DFT results

crystal & symmetry & system & method & remark & result \\
\hline
the reaction CH3CH* + O* → CH2CH* + OH* on Pt(111) & - & - & harmonic transition-state theory on optB88-vdW//rev-vdW-DF2 & the same calculation in rev-vdW-DF2 missed its lab check on barriers & log10 of the forward rate constant in s⁻¹ (200 °C, per site at unit coverages) 2.3; log10 of the forward rate constant in s⁻¹ (300 °C, per site at unit coverages) 4.2; log10 of the forward rate constant in s⁻¹ (400 °C, per site at unit coverages) 5.5; log10 of the backward rate constant in s⁻¹ (300 °C, per site at unit coverages) 3.1 \\
[IrCl6]³⁻(aq) & - & octahedral, singlet & B3LYP-D4/C-PCM with no outer waters & - & bond length from Ir to Cl 2.420 Å \\
gas-phase reaction MoO2(NEtMe)2 → MoO2(NEtMe) + NEtMe & - & - & CCSD(T)//PBE0-D3(BJ) & not checked against measurements & bond dissociation enthalpy at 298 K 327.2 kJ/mol \\
wet-etch step in which aqueous HF2⁻ breaks the SiHF-Si bond on a Si(100)-like edge of the H-capped Si10 cage & - & 3 further explicit waters, etchant at 1 mol/L, associative path & LC-ωPBE-D3(BJ)/SMD//B3LYP-D4 & this method missed its lab check; no saddle was found, so a constrained structure stands in for it & Gibbs energy of the first transition state relative to the separated reactants (Si-F forms, 25 °C) 40.7 kJ/mol \\
Ru (0001), bare & - & reaction Ru(PhEt)(Et-chd) → Ru(PhEt)* + Et-chd* (Ru(PhEt)(Et-chd) = (1-ethyl-1,4-cyclohexadiene)(ethylbenzene)ruthenium) at a full inhibitor layer of acetic acid (bound by AcOH → C2H3O2* + ½ H2; 7.6 per nm²), 1.57 nm² cell, gas at 10 Pa & transition-state theory on r²SCAN+rVV10 & not checked against measurements; a structure isn't fully relaxed; a surface atom is drawn up, over an unknown barrier; from a constrained structure, not a true saddle; its electronic state is in doubt; with estimated vibrations & log10 of the prefactor of the reaction from the adsorbed state in s⁻¹ (250 °C) 15.0; log10 of the rate constant of the reaction from the adsorbed state in s⁻¹ (250 °C) -46.4 \\
BCl2 + CF3 dissociation channel of the isolated B(CF3)Cl2 molecule & - & - & CCSD(T)//ωB97X-D3(BJ) & not checked against measurements & bond dissociation energy at 0 K 4.31 eV \\
the aqueous equilibrium [Ru(H2O)6]³⁺ + C6H5O7³⁻ ⇌ [Ru(C6H5O7)(H2O)3] + 3 H2O & - & ligand, in any protonation state: citrate & PBE0-D3(BJ)/SMD//B3LYP-D4 with no outer waters & the same calculation in ωB97M-V/SMD missed its lab check; the method's mean absolute error on like measurements is 8.8 log units & log10 of the binding constant at 25 °C 43.8 \\
CNH_ads → NH_ads + C_ads step on Si-terminated TiSi2(111) with the C54 structure & - & - & rev-vdW-DF2 & not checked against measurements; the surface itself rearranges & reaction energy (each species adsorbed separately) -1.07 eV \\
cristobalite-like GeSe2 & I-42d, #122 & H_i center & r²SCAN+rVV10 & - & Bader charge of the H atom (defect charge +1) 0.03 e; Bader charge of the H atom (defect charge -1) -0.06 e \\
the reaction CH3C(C)CH* → CH2C(C)CH* + H* on N-terminated ε-TaN(10-11) & - & - & harmonic transition-state theory on r²SCAN+rVV10//rev-vdW-DF2 & the same calculation in rev-vdW-DF2 missed its lab check on barriers & log10 of the forward rate constant in s⁻¹ (200 °C) 0.5; log10 of the forward rate constant in s⁻¹ (300 °C) 2.5; log10 of the forward rate constant in s⁻¹ (400 °C) 3.9; log10 of the backward rate constant in s⁻¹ (300 °C, per site at unit coverages) 1.2 \\
CF2 adsorbate on the clean (0001) surface of cobalt & - & coverage 1.19 per nm², intact & vdW-DF2 & the same calculation in r2SCAN+rVV10 missed its lab check; at best metastable, as a reacted form is lower in r2SCAN+rVV10 & adsorption energy (negative if bound) -1.75 eV \\
WO2Cl2* + BH2* → WO2Cl* + BH2Cl* on W(110) & - & - & RPBE//rev-vdW-DF2 & a pose with a barely broken bond is lower; an earlier saddle may be higher & activation barrier from the separately adsorbed reactants 0.51 eV \\
amorphous In2O3 & - & O atom (neighbours In at 2.05 Å (which has 4 O), In at 2.16 Å (6 O), In at 2.16 Å (5 O); 3.52 Å from the defect) at an O vacancy (charge +1; the missing O was bonded to 4 In; nearest metals In at 1.9 Å, In at 2.2 Å, In at 2.3 Å, In at 2.6 Å and In at 3.6 Å) & LAK on r²SCAN geometries & not checked against measurements; a learned potential made the glass; it may ionize in a larger cell; this form is never the stable one in HSE06 & isotropic ¹⁷O hyperfine coupling -18.1 MHz; principal ¹⁷O hyperfine value (smallest in size) -9.8 MHz; principal ¹⁷O hyperfine value (middle in size) -10.0 MHz; principal ¹⁷O hyperfine value (largest in size) -34.4 MHz \\
gaseous InCl(NEtMe)⁻ & - & anion of: chloro(ethylmethylamido)indium & ωB97M-V//ωB97X-D3(BJ) & - & ground-state spin multiplicity 1 \\
gas-phase reaction ZrCl3(NiPr2) → ZrHCl3 + iPrN=CMe2 & - & - & PBE0-D3(BJ) & not checked against measurements & reaction enthalpy at 298 K 226.2 kJ/mol; reaction entropy at 298 K and 1 bar 197 J/(mol K) \\
monoclinic P21/c-phase ZrO2 containing Si on 12.5% of the cation sites, with the dopants filling one cation plane and then the adjacent one, normal to the polar phase's c axis & - & stress-free, Zr28Si4O64 cell & r²SCAN+rVV10 & the monoclinic phase is strongly distorted & mean Born effective charge of Si 4.29 e; mean Born effective charge of Zr 5.22 e; mean Born effective charge of O -2.55 e \\